Computed values

* Ti3Ni7 (C2/m), interstitial P: r2SCAN meta-GGA volume occupied by a single inserted P atom 16.4 Å³, P-induced change in net cell magnetic moment (one atom added) 0.00 μB
* Ni9GaB8 (No. 63), P_i: r2SCAN meta-GGA (remark: with one B atom pushed out of its site) volume occupied by a single inserted P atom 14.6 Å³
* SrMg8Ga4 (No. 139), P_i: r2SCAN meta-GGA volume occupied by a single inserted P atom 23.6 Å³, P-induced change in net cell magnetic moment (one atom added) 0.00 μB
* Hf2Al4C5 (R-3m), interstitial P: r2SCAN meta-GGA volume occupied by a single inserted P atom -0.4 Å³, P-induced change in net cell magnetic moment (one atom added) 0.00 μB
* HfZrO4 (No. 14), P_i: r2SCAN meta-GGA volume occupied by a single inserted P atom 6.4 Å³, P-induced change in net cell magnetic moment (one atom added) 1 μB
* Zr2BN (No. 63), P_i: r2SCAN meta-GGA (remark: with one B atom pushed out of its site) volume occupied by a single inserted P atom 17.6 Å³
* Zn2SiO4 (Pbca), interstitial P: r2SCAN meta-GGA volume occupied by a single inserted P atom 23.3 Å³, P-induced change in net cell magnetic moment (one atom added) 0.00 μB
* L12 ScAl3 (No. 221), P_i: r2SCAN meta-GGA volume occupied by a single inserted P atom 20.9 Å³, P-induced change in net cell magnetic moment (one atom added) 0.00 μB
* ScNi4Ge2 (No. 136), P_i: r2SCAN meta-GGA volume occupied by a single inserted P atom 14.5 Å³, P-induced change in net cell magnetic moment (one atom added) 0.00 μB
* InGa7Sb8 (No. 216), P_i: r2SCAN+rVV10 volume occupied by a single inserted P atom 38.9 Å³, P-induced change in net cell magnetic moment (one atom added) 0.00 μB
* Pr3Th5As8 (No. 166), P_i: r2SCAN+rVV10 (remark: 4f moments left out) volume occupied by a single inserted P atom 22.0 Å³, P-induced change in net cell magnetic moment (one atom added) 0.00 μB
* beta-Nb2C (No. 162), P_i: r2SCAN meta-GGA (remark: with one C atom pushed out of its site) volume occupied by a single inserted P atom 13.6 Å³
* MnNi4 (I4/m), interstitial P: r2SCAN meta-GGA volume occupied by a single inserted P atom 17.4 Å³, P-induced change in net cell magnetic moment (one atom added) -1.22 μB
* La3Ni2Cu3 (Cmcm), interstitial P: r2SCAN meta-GGA (remark: with one Cu atom pushed out of its site) volume occupied by a single inserted P atom 9.4 Å³
* EuNiIn5 (No. 123), P_i: r2SCAN meta-GGA volume occupied by a single inserted P atom 22.6 Å³, P-induced change in net cell magnetic moment (one atom added) 0.00 μB
* Mg2Cd3In6 (No. 2), P_i: r2SCAN meta-GGA volume occupied by a single inserted P atom 29.0 Å³, P-induced change in net cell magnetic moment (one atom added) 0.00 μB
* NiPt3Si4 (No. 11), P_i: r2SCAN meta-GGA volume occupied by a single inserted P atom 20.1 Å³, P-induced change in net cell magnetic moment (one atom added) 0.00 μB